Calculations on orthorhombic In3Al2AsSb4 (#44) with r2SCAN meta-GGA yield a conduction-band effective mass of 0.05 m0.